When a surface Hf atom (bonded to 4 F and 4 O; 2.2 Å below the adsorbate-free surface's top heavy atom) beside intact adsorbed AsH3 on fluorinated (-111) face of monoclinic-phase HfO2 carrying 18.3 fluorine atoms per square nanometer (coverage 0.76 per nm²) is calculated with r²SCAN on r²SCAN+rVV10 geometries (remark: the surface is metastable, as it has a lower form; a bond of the surface opens), the Q_Bader of Hf (ground state) is 2.73 e and the net Bader charge of the core-ionized hafnium atom, core-hole charge included is 2.91 e.